Calculated properties

According to HISS, Co at the B position (CoB) in cubic boron arsenide (total spin moment of 2 μB in the 0 charge state and 3 μB in the -1 charge state) (remark: such values missed their lab check) has a vertical PL energy, conduction band electron captured by the defect at q = 0 of 1.70 eV, a vertical photoionization energy for electron emission from charge state -1 of 1.88 eV, an Eem for hole capture at q = -1 (vertical, if radiative) of 0.27 eV and a vertical hole photoionization energy of the defect in charge state 0 of 0.45 eV.
According to rev-vdW-DF2, CH3C(C)CH3_ads on ruthenium (0001) has a net Bader charge of the adsorbate of -0.49 e, a ΔΦ_ads at an area of 1.02 nm² per adsorbate of -0.55 eV and a maximum harmonic vibrational wavenumber of the adsorbate of 2990 cm⁻¹.
According to RPBE, tantalum metal (Ta) (#229) (tensile axis ∥ [221], all other σij = 0) (remark: not checked against measurements; in r2SCAN an instability sets in before the peak) has an engineering strain at the peak of the tensile stress–strain curve of 30 %.
According to rev-vdW-DF2, B–H bond scission in adsorbed BH to give adatoms on fluorine-precovered Ir(211) (14.6 F atoms/nm²) (surface cell area 1.09 nm²) (remark: this method missed its lab check on clean surfaces' barriers; the layer has a lower arrangement that the search missed; the layer rearranges into a lower form than its reference; the clean surface's value is doubtful; the top lies below the separated reactants or products) has an ETS(covered) − ETS(clean), both relative to the gas phase of 1.52 eV.
At the optB88-vdW//rev-vdW-DF2 level, Al(acac) adsorbed on Ni(111) (acac: acetylacetonate) (remark: the same calculation in rev-vdW-DF2 missed its lab check) shows a formation energy referenced to solid Al and gas-phase CH4, H2O and H2 of 1.78 eV.
At the transition-state theory on r²SCAN+rVV10 (no better than guessing on published processes) level, the initial uptake of bis(ethylbenzene)molybdenum after the inhibitor acetic acid (100 Pa; a layer with a one-molecule gap in each cell wherever it stays) on clean TiN(100) vs. a-Al2O3 with 7.2 OH/nm² (precursor pressure of 10 Pa) (remark: this method missed its lab check on sticking probabilities; first steps on ideal surfaces, not a film's selectivity; one patch of a glass that a learned potential made; the slab has a lower form; this approach missed its lab check on selectivity; uptake on Al2O3 is rough; uptake on TiN(100) is rough) shows a log₁₀ of the uptake-rate ratio of TiN(100) to Al2O3 at 150 °C of -10.2, a log₁₀ of the uptake-rate ratio of TiN(100) to Al2O3 at 250 °C of -8.4 and a log₁₀ of the uptake-rate ratio of TiN(100) to Al2O3 at 350 °C of -7.2.
According to r²SCAN+rVV10//rev-vdW-DF2, the reaction cyclo[CCHCHCHCH]* → cyclo[CCCHCHCH]* + H* on Si-terminated ZrSi2(021) (axes c < a < b) (remark: the same calculation in rev-vdW-DF2 missed its lab check) has an ETS − EIS, with the adsorbed reactant as initial state of 0.84 eV.
At the PBE0-D3(BJ)//ωB97X-D3(BJ) level, the gas-phase protolysis Ir(Me-amd)(CO)2 + N2H4 → Ir(NH2NH)(CO)2 + HMe-amd (HMe-amd: N,N'-dimethylacetamidine, Me-amd: N,N'-dimethylacetamidinate) (remark: the same calculation in ωB97M-V missed its lab check on transition metals' reaction enthalpies) shows a molar reaction enthalpy ΔrH at T = 298 K of 57.4 kJ mol⁻¹.